First-principles data

Task: estimate the DFT (r2SCAN) result for Sr2LaIrO6 (space group No. 148) (calculated at 300 K).
Answer: cubic force at classical thermal amplitudes (% of harmonic) 16, percentage contribution of four-phonon processes to the scattering of heat-carrying phonons 17 and Wigner coherence term as a percentage of total κL 20

Task: estimate the r2SCAN + SOC result for electron transport in Ba2Bi2O2Se3 (space group No. 12) (remark: The undoped crystal's own electrons and holes change the coefficient by 10 μV/K or more up to 10¹⁸ per cm³ at 900 K, and the second set's often at heavier doping and lower temperature too. Those values hang on the gap, and on giving electrons and holes the same relaxation time. r2SCAN usually makes a gap too narrow. HSE06 gives these bands a gap of 1.42 eV).
Answer: thermoelectric power (TEP) at 600 K with doping of 1e+18 per cubic centimetre -635 μV/K, thermoelectric power (TEP) at 600 K with doping of 1e+19 per cubic centimetre -437 μV/K, thermoelectric power (TEP) at 600 K with doping of 1e+20 per cubic centimetre -239 μV/K and thermoelectric power (TEP) at 600 K with doping of 1e+21 per cubic centimetre -49 μV/K

Task: estimate the DFT (r2SCAN) result for MgSb2O4 (space group P42/mbc).
Answer: ωLO,max 730 1/cm

Task: estimate the r2SCAN and HSE06 result for Sr2InRuO6 (space group No. 14).
Answer: ν of the strongest IR band 561 1/cm, infrared intensity IIR of the strongest IR-active phonon 1988 km/mol, total intensity of the IR-active modes 11365 km/mol and ωLO,max 739 1/cm

Task: estimate the DFT (r2SCAN) result for Ti2Pd2GaBi (space group No. 122).
Answer: titanium phonon band centre 209 1/cm, palladium phonon band centre 151 1/cm, gallium phonon band centre 159 1/cm and bismuth phonon band centre 107 1/cm

Q: What does DFT (r2SCAN) give for BaZnOS (space group No. 63) (remark: without LO-TO splitting)?
A: The highest Γ-point phonon frequency is 609 1/cm.

Task: estimate the DFT (r2SCAN) result for NASICON-type Na4Hf2Ge3O12.
Answer: cV(298 K) 0.476 J g⁻¹ K⁻¹

Task: estimate the r2SCAN + SOC result for GeS2 (space group No. 137).
Answer: 900 K thermoelectric power (TEP) without doping -472 μV/K

Task: estimate the r2SCAN+rVV10 and r2SCAN result for wurtzite InP.
Answer: Froehlich coupling parameter of the electron polaron 0.128, polaron binding energy for electrons 5.4 meV, polaron mass for electrons 0.086 m_0, hole Fröhlich coupling constant 0.316, Eb (hole polaron) 13 meV and polaron effective mass mp* (holes) 0.66 m_0

Task: estimate the DFT (r2SCAN) result for GaO (space group Imm2) (at 300 K).
Answer: a-axis lattice thermal conductivity of a single 100 nm grain 23 W/mK, grain-interior phonon thermal conductivity parallel to b at 100 nm grain size 12 W/mK and lattice thermal conductivity along the c axis within a single 100 nm grain 17 W/mK

Task: estimate the r2SCAN + SOC result for electrons in MgMoN2 (space group P63/mmc) (remark: The undoped crystal's own electrons and holes change the coefficient by 10 μV/K or more up to 10¹⁹ per cm³ at 900 K, and the second set's often at heavier doping and lower temperature too. Those values hang on the gap, and on giving electrons and holes the same relaxation time. r2SCAN usually makes a gap too narrow. HSE06 gives these bands a gap of 1.24 eV).
Answer: thermoelectric power (TEP) at 300 K with doping of 1e+18 per cubic centimetre -612 μV/K, thermoelectric power (TEP) at 300 K with doping of 1e+19 per cubic centimetre -414 μV/K, thermoelectric power (TEP) at 300 K with doping of 1e+20 per cubic centimetre -216 μV/K and thermoelectric power (TEP) at 300 K with doping of 1e+21 per cubic centimetre -47 μV/K

Task: estimate the DFT (r2SCAN) result for TiSnO4 (space group No. 8).
Answer: refractive index with the optical electric field at polar angle 46° from the z-axis and azimuthal angle 180° from the x-axis 2.163, refractive index nb (E ∥ b) 2.251 and refractive index with the optical electric field at polar angle 44° from the z-axis and azimuthal angle 0° from the x-axis 2.376

Q: What does r2SCAN + SOC give for electron transport in Ba3SiS5 (space group No. 140)?
A: The thermoelectric power (TEP) at 600 K with doping of 1e+18 per cubic centimetre is -637 μV/K, the thermoelectric power (TEP) at 600 K with doping of 1e+19 per cubic centimetre is -439 μV/K, the thermoelectric power (TEP) at 600 K with doping of 1e+20 per cubic centimetre is -250 μV/K and the thermoelectric power (TEP) at 600 K with doping of 1e+21 per cubic centimetre is -100 μV/K.

Task: estimate the r2SCAN+U and HSE06 result for CrZrNbO6 (space group No. 102).
Answer: static k value 32.0

Q: What does DFT (r2SCAN) give for Ca4AgO5 (space group I4/m) (remark: has imaginary modes; may be too low, without LO-TO splitting)?
A: The phonon cut-off frequency ν_max is 480 1/cm.

Q: What does DFT (r2SCAN) give for Rh2CoSn (space group No. 139)?
A: The mean coefficient of linear thermal expansion at 100 K is 13.0 ppm/K, the mean coefficient of linear thermal expansion at 200 K is 18.1 ppm/K and the mean coefficient of linear thermal expansion at 300 K is 19.3 ppm/K.